With r2SCAN with spin–orbit coupling, we obtain for Fe2Rh5Ge in Pbam, No. 55 a magnetic anisotropy constant of 0.17 MJ/m³, a magnetic anisotropy energy of 0.059 meV per magnetic atom, a magnetic anisotropy field of 0.41 T, a magnetic hardness parameter of 0.44 and a bound on the energy product of 215 kJ/m³.
With r2SCAN+rVV10, we obtain for a cubic Pb(110)/hexagonal SrTa4O11(10-12) junction an interface dipole of -0.15 eV.
With r²SCAN, we obtain for Au-197 Mossbauer data on Pd3Au2Zn4 in C2/m, No. 12 a quadrupole splitting (Au) of 1.39 mm/s, a field gradient Vzz (Au) of 12.9 ×10²¹ V/m² and a field gradient's asymmetry (Au) of 0.28.
Calculations on Ir-193 Mossbauer data on SrCoIrGe2 in I-4m2, No. 119 with r²SCAN yield a quadrupole splitting (Ir) of 0.45 mm/s, a field gradient Vzz (Ir) of 2.86 ×10²¹ V/m² and a field gradient's asymmetry (Ir) of 0.30.
With r2SCAN+rVV10 with HSE06 band edges, we obtain for the orthorhombic Bi2S3(100)/tetragonal Ga2AsP(100) [zincblende (110)] heterojunction a conduction offset (film less substrate) of -1.63 eV.
With r²SCAN, we obtain for BaCaPt2Zn2 in P-3m1, No. 164 a field gradient Vzz (Pt) of 15.9 ×10²¹ V/m² and a field gradient's asymmetry (Pt) of 0.00.
With HSE06 with spin–orbit coupling, we obtain for p-type transport in 4H-ZnSe a highest power factor over relaxation time (900 K) of 27 ×10¹⁰ W/(m K² s).
Calculations on Cu2CdIn2Se5 in Cm, No. 8 with r2SCAN+rVV10 yield a rms displacement along one axis at 0 K (Cu) of 0.056 Å, a rms displacement along one axis at 0 K (Cd) of 0.048 Å, a rms displacement along one axis at 0 K (In) of 0.043 Å and a rms displacement along one axis at 0 K (Se) of 0.045 Å.
Calculations on iron on the calcium site in SrCa3O4 in Pm-3m, No. 221 with r2SCAN with HSE06 band edges yield an emission width at 300 K (hole capture at charge 0) of 0.68 eV.
With r²SCAN, we obtain for Ti4Pt2Cu3 in P-3m1, No. 164 a field gradient Vzz (Pt) of 8.44 ×10²¹ V/m² and a field gradient's asymmetry (Pt) of 0.01.
Calculations on CoNi2Pt3 in Cmmm, No. 65 with r²SCAN yield a field gradient's asymmetry (Co) of 0.15.
With r²SCAN, we obtain for LaY2MgC in P4/mmm, No. 123 a field gradient's asymmetry (Y) of 0.05.
With r2SCAN with spin–orbit coupling, we obtain for SrFeRhGe2 in I-4m2, No. 119 an orbital moments (spins along [0.08 0 1], Fe) of 0.042 μB and an orbital moments (spins along [1 0 −0.01], Fe) of 0.069 μB.
With r²SCAN, we obtain for the inner-shell 2p electrons of Ti atoms in L10 TiAl (reference: titanium, in space group 194) a binding energy shift of -0.27 eV and a screening part of the shift of 0.09 eV.
Calculations on Cs2NaPa3S8 in R3m, No. 160 with HSE06 yield a sizes of the largest moments within atomic spheres (Pa) of 0.89 μB.
With r2SCAN with spin–orbit coupling, we obtain for MnTi2S6 in P-3m1, No. 164 an orbital moments (spins along c, Mn) of 0.003 μB and an orbital moments (spins along a, Mn) of 0.003 μB.
Calculations on Au-197 Mossbauer data on ScRuAuZn in Pmmm, No. 47 with r²SCAN yield a quadrupole splitting (Au) of 2.92 mm/s, a field gradient Vzz (Au) of 27.4 ×10²¹ V/m² and a field gradient's asymmetry (Au) of 0.16.
With r2SCAN with HSE06 band edges, we obtain for holmium on the lanthanum site in La3CoWO6S3 in P63/m, No. 176 (under the most favorable growth conditions for the defect) a formation energy with Fermi level at valence band top (charge 0) of 0.68 eV.
With r2SCAN+rVV10, we obtain for Rb8Br4Cl3 in C2/m, No. 12 an electron mass (at 3° from the normal to the ab plane) of 1.9 m_e and an electron mass (across that direction) of 0.70 m_e.
With r2SCAN+rVV10, we obtain for a tetragonal NbP(001)/cubic SrTiO3(110) junction an interface dipole of 0.61 eV.
Calculations on MgSe2O7 in P-1, No. 2 (T/K = 300) with r²SCAN yield a lattice thermal conductivity within one 100 nm grain (a) of 2.4 W/(m K), a lattice thermal conductivity within one 100 nm grain (b) of 1.9 W/(m K) and a lattice thermal conductivity within one 100 nm grain (c) of 1.4 W/(m K).
Calculations on O on Se's site in TeSe in P1 (site 1a at 0.5 0.22 0.17) with HSE06 yield a transition level above valence band (0/-2) of 0.75 eV and a transition level below conduction band (0/-2) of 0.27 eV.
Calculations on SrPdPtAl2 in P4/nmm with r²SCAN yield a field gradient Vzz (Pt) of -5.29 ×10²¹ V/m² and a field gradient's asymmetry (Pt) of 0.00.
With r2SCAN with spin–orbit coupling, we obtain for p-type transport in BaAu2SnS4 in C2221, No. 20 (remark: The undoped crystal's own electrons and holes change the coefficient by 10 μV/K or more up to 10¹⁸ per cm³ at 900 K, and the second set's often at heavier doping and lower temperature too. Those values hang on the gap, and on giving electrons and holes the same relaxation time. r2SCAN usually makes a gap too narrow. HSE06 gives these bands a gap of 1.40 eV) a Seebeck coefficient at 600 K (doping 1e+21 per cm³) of 33 μV/K.
With r2SCAN+rVV10, we obtain for Ir-193 Mossbauer data on BaIrB in P4/nmm, No. 129 a quadrupole splitting (Ir) of 5.33 mm/s, a field gradient Vzz (Ir) of 34.6 ×10²¹ V/m² and a field gradient's asymmetry (Ir) of 0.00.
With r2SCAN with HSE06 band edges, we obtain for a hydrogen interstitial in Ca3Al2As4 in C2/c, No. 15 (under the most favorable growth conditions for the defect) a formation energy with Fermi level at valence band top (charge -1) of 1.78 eV.
With r2SCAN+rVV10 with HSE06 band edges, we obtain for cubic ZrC(100) on top of rhombohedral GeTe(11-20) (remark: this method failed a lab check: a barrier's change between two metals on one substrate) a hole barrier of -0.16 eV.
With r²SCAN, we obtain for Ir-193 Mossbauer data on MgIrGe in P4/nmm, No. 129 a quadrupole splitting (Ir) of 0.87 mm/s, a field gradient Vzz (Ir) of 5.65 ×10²¹ V/m² and a field gradient's asymmetry (Ir) of 0.00.
Calculations on InIrO4 in P2/c, No. 13 with r²SCAN yield a field gradient Vzz (Ir) of -10.6 ×10²¹ V/m² and a field gradient's asymmetry (Ir) of 0.82.
Calculations on gadolinium on the cadmium site in Cd(CH4N2S)2(SCN)2·2H2O in P-1, No. 2 with r2SCAN+rVV10 with HSE06 band edges (remark: 4f levels left out) yield a transition level above valence band (+1/-1) of 2.61 eV and a transition level below conduction band (+1/-1) of 2.12 eV.
With r2SCAN with spin–orbit coupling, we obtain for CuAlCr4S8 in F-43m an orbital moments (spins along c, Cr) of -0.016 μB and an orbital moments (spins along a, Cr) of -0.016 μB.
With r2SCAN+rVV10, we obtain for Ir-193 Mossbauer data on Na2CdIrCl8 in P2/m, No. 10 a quadrupole splitting (Ir) of -4.95 mm/s, a field gradient Vzz (Ir) of -31.6 ×10²¹ V/m² and a field gradient's asymmetry (Ir) of 0.29.